- amorphous La-Zr-O-N (cation ratio La:Zr = 68:32, N/(N+O) = 0.24): r2SCAN+rVV10 (remark: a learned potential made the glass) mass per unit volume 6.033 g/cm³, E 86.9 GPa, mean cationic coordination number ⟨CN⟩ 6.10, bond length averaged over all bonds 2.377 angstrom, formation energy E$_f$ -3.15 eV per atom
- amorphous BSiKAlO$_x$ (B:Si:K:Al = 54:22:15:9): r2SCAN+rVV10 (remark: a learned potential made the glass) mass per unit volume 2.142 g/cm³, E 33.1 GPa, mean cationic coordination number ⟨CN⟩ 4.08, bond length averaged over all bonds 1.897 angstrom, formation energy E$_f$ -2.70 eV per atom
- amorphous SiTaYO$_x$ (Si:Ta:Y = 58:28:14): a learned potential density (d) 4.032 g/cm³, number of atoms per unit volume 66.27 atoms/nm³, mean cationic coordination number 4.695
- amorphous Al-Y-Sc-O-N (cation ratio Al:Y:Sc = 70:23:7, N/(N+O) = 0.45): r2SCAN+rVV10 (remark: a learned potential made the glass) mass per unit volume 3.720 g/cm³, E 165 GPa, mean cationic coordination number ⟨CN⟩ 4.68, bond length averaged over all bonds 2.017 angstrom, formation energy E$_f$ -2.49 eV per atom
- amorphous Ge–Te–Se (35 at.% Ge, 20 at.% Te and 45 at.% Se): r2SCAN+rVV10 (remark: a learned potential made the glass) mass per unit volume 4.654 g/cm³, E 19.2 GPa, average coordination number 2.69, bond length averaged over all bonds 2.470 angstrom, formation energy E$_f$ -0.116 eV per atom
- amorphous Zn-Ga-In-O (cation ratio Zn:Ga:In = 37:36:27): r2SCAN+rVV10 (remark: a learned potential made the glass) mass per unit volume 5.828 g/cm³, E 102 GPa, mean cationic coordination number ⟨CN⟩ 4.72, bond length averaged over all bonds 2.007 angstrom, formation energy E$_f$ -1.79 eV per atom
- amorphous LaScHfO$_x$ (La:Sc:Hf = 39:34:27): r2SCAN+rVV10 (remark: a learned potential made the glass) mass per unit volume 6.545 g/cm³, E 117 GPa, mean cationic coordination number ⟨CN⟩ 6.43, bond length averaged over all bonds 2.277 angstrom, formation energy E$_f$ -3.78 eV per atom
- Co–Si–B glass (80 at.% Co, 5 at.% Si and 15 at.% B): r2SCAN meta-GGA (remark: a learned potential made the glass) mass per unit volume 8.283 g/cm³, average coordination number 12.2, bond length averaged over all bonds 2.421 angstrom, formation energy E$_f$ 0.0135 eV per atom
- amorphous AlTaO$_x$ (Al:Ta = 73:27): r2SCAN+rVV10 (remark: a learned potential made the glass) mass per unit volume 4.978 g/cm³, E 136 GPa, mean cationic coordination number ⟨CN⟩ 4.90, bond length averaged over all bonds 1.864 angstrom, formation energy E$_f$ -3.15 eV per atom
- amorphous Sb39P11Te50: r2SCAN+rVV10 (remark: a learned potential made the glass) mass per unit volume 5.650 g/cm³, E 22.3 GPa, average coordination number 2.66, bond length averaged over all bonds 2.809 angstrom, formation energy E$_f$ 0.0253 eV per atom
- amorphous Si13As8S79: a learned potential density (d) 2.016 g/cm³, number of atoms per unit volume 34.72 atoms/nm³, average coordination number 2.346
- amorphous AlPbSiO$_x$ (Al:Pb:Si = 65:25:10): r2SCAN+rVV10 (remark: a learned potential made the glass) mass per unit volume 4.700 g/cm³, E 79.2 GPa, mean cationic coordination number ⟨CN⟩ 4.48, bond length averaged over all bonds 1.982 angstrom, formation energy E$_f$ -2.79 eV per atom
- amorphous germanium gallium oxide (Ga/(Ge+Ga) = 0.23): r2SCAN+rVV10 (remark: a learned potential made the glass) mass per unit volume 4.066 g/cm³, E 56.1 GPa, mean cationic coordination number ⟨CN⟩ 4.17, bond length averaged over all bonds 1.787 angstrom, formation energy E$_f$ -1.75 eV per atom
- amorphous AlBaO$_x$ (Al:Ba = 60:40): r2SCAN+rVV10 (remark: a learned potential made the glass) mass per unit volume 4.173 g/cm³, E 64.1 GPa, mean cationic coordination number ⟨CN⟩ 5.18, bond length averaged over all bonds 2.309 angstrom, formation energy E$_f$ -3.22 eV per atom
- amorphous aluminum scandium oxide (Al$_{0.59}$Sc$_{0.41}$O$_{1.5}$): r2SCAN+rVV10 (remark: a learned potential made the glass) mass per unit volume 3.475 g/cm³, E 149 GPa, mean cationic coordination number ⟨CN⟩ 5.16, bond length averaged over all bonds 1.954 angstrom, formation energy E$_f$ -3.46 eV per atom
- amorphous aluminum hafnium oxide (Hf/(Al+Hf) = 0.23): r2SCAN+rVV10 (remark: a learned potential made the glass) mass per unit volume 5.025 g/cm³, E 153 GPa, mean cationic coordination number ⟨CN⟩ 5.00, bond length averaged over all bonds 1.899 angstrom, formation energy E$_f$ -3.35 eV per atom
- amorphous HfBaTiAlO$_x$ (Hf:Ba:Ti:Al = 49:30:13:8): r2SCAN+rVV10 (remark: a learned potential made the glass) mass per unit volume 6.778 g/cm³, E 88.5 GPa, mean cationic coordination number ⟨CN⟩ 6.23, bond length averaged over all bonds 2.313 angstrom, formation energy E$_f$ -3.52 eV per atom
- amorphous Ta59Lu22Si19 oxide: r2SCAN+rVV10 (remark: a learned potential made the glass) mass per unit volume 7.020 g/cm³, E 88.6 GPa, mean cationic coordination number ⟨CN⟩ 5.49, bond length averaged over all bonds 1.989 angstrom, formation energy E$_f$ -3.15 eV per atom
- amorphous Si51B22Ti14Mg13 oxide: r2SCAN+rVV10 (remark: a learned potential made the glass) mass per unit volume 2.466 g/cm³, E 64.9 GPa, mean cationic coordination number ⟨CN⟩ 3.99, bond length averaged over all bonds 1.681 angstrom, formation energy E$_f$ -2.91 eV per atom
- amorphous AlHfSiO$_x$ (Al:Hf:Si = 45:37:18): r2SCAN+rVV10 (remark: a learned potential made the glass) mass per unit volume 5.598 g/cm³, E 124 GPa, mean cationic coordination number ⟨CN⟩ 5.14, bond length averaged over all bonds 1.922 angstrom, formation energy E$_f$ -3.34 eV per atom
- amorphous Hf57La43 oxide: r2SCAN+rVV10 (remark: a learned potential made the glass) mass per unit volume 7.984 g/cm³, E 106 GPa, mean cationic coordination number ⟨CN⟩ 6.64, bond length averaged over all bonds 2.293 angstrom, formation energy E$_f$ -3.76 eV per atom
- amorphous ZrHfTaTiO$_x$ (Zr:Hf:Ta:Ti = 31:28:23:18): r2SCAN+rVV10 (remark: a learned potential made the glass) mass per unit volume 6.894 g/cm³, E 118 GPa, mean cationic coordination number ⟨CN⟩ 6.18, bond length averaged over all bonds 2.061 angstrom, formation energy E$_f$ -3.45 eV per atom
- amorphous SnGaZnO$_x$ (Sn:Ga:Zn = 43:37:20): r2SCAN+rVV10 (remark: a learned potential made the glass) mass per unit volume 6.077 g/cm³, E 125 GPa, mean cationic coordination number ⟨CN⟩ 5.16, bond length averaged over all bonds 2.001 angstrom, formation energy E$_f$ -1.82 eV per atom
- amorphous Si-B-Ca-O-N (cation ratio Si:B:Ca = 70:23:7, N/(N+O) = 0.19): r2SCAN+rVV10 (remark: a learned potential made the glass) mass per unit volume 2.373 g/cm³, E 77.2 GPa, mean cationic coordination number ⟨CN⟩ 3.87, bond length averaged over all bonds 1.682 angstrom, formation energy E$_f$ -2.50 eV per atom
- amorphous HfAlYO$_x$ (Hf:Al:Y = 39:33:28): r2SCAN+rVV10 (remark: a learned potential made the glass) mass per unit volume 6.532 g/cm³, E 128 GPa, mean cationic coordination number ⟨CN⟩ 5.84, bond length averaged over all bonds 2.096 angstrom, formation energy E$_f$ -3.63 eV per atom
- amorphous LaTeO$_x$ (La:Te = 29:71): r2SCAN+rVV10 (remark: a learned potential made the glass) mass per unit volume 5.630 g/cm³, E 44.4 GPa, mean cationic coordination number ⟨CN⟩ 4.90, bond length averaged over all bonds 2.200 angstrom, formation energy E$_f$ -1.85 eV per atom
- amorphous Si-La-B-Al-O-N (cation ratio Si:La:B:Al = 61:23:11:5, N/(N+O) = 0.41): r2SCAN+rVV10 (remark: a learned potential made the glass) mass per unit volume 3.739 g/cm³, E 99.6 GPa, mean cationic coordination number ⟨CN⟩ 4.56, bond length averaged over all bonds 1.983 angstrom, formation energy E$_f$ -2.30 eV per atom
- amorphous Sb35Ge26Se39: r2SCAN+rVV10 (remark: a learned potential made the glass) mass per unit volume 5.273 g/cm³, E 28.2 GPa, average coordination number 2.93, bond length averaged over all bonds 2.614 angstrom, formation energy E$_f$ -0.0610 eV per atom
- amorphous Hf43Zr35Al22 oxynitride with 6% N: r2SCAN+rVV10 (remark: a learned potential made the glass) mass per unit volume 6.847 g/cm³, E 145 GPa, mean cationic coordination number ⟨CN⟩ 5.99, bond length averaged over all bonds 2.070 angstrom, formation energy E$_f$ -3.45 eV per atom
- amorphous ZnSnInWO$_x$ (Zn:Sn:In:W = 46:23:17:14): r2SCAN+rVV10 (remark: a learned potential made the glass) mass per unit volume 6.438 g/cm³, E 94.4 GPa, mean cationic coordination number ⟨CN⟩ 5.12, bond length averaged over all bonds 2.027 angstrom, formation energy E$_f$ -1.81 eV per atom
- amorphous Sb–Te–S (56 at.% Sb, 19 at.% Te and 25 at.% S): r2SCAN+rVV10 (remark: a learned potential made the glass) mass per unit volume 5.403 g/cm³, E 25.6 GPa, average coordination number 2.72, bond length averaged over all bonds 2.752 angstrom, formation energy E$_f$ -0.0410 eV per atom
- amorphous TaLaYSiO$_x$ (Ta:La:Y:Si = 48:30:13:9): r2SCAN+rVV10 (remark: a learned potential made the glass) mass per unit volume 6.897 g/cm³, E 99.0 GPa, mean cationic coordination number ⟨CN⟩ 6.40, bond length averaged over all bonds 2.213 angstrom, formation energy E$_f$ -3.40 eV per atom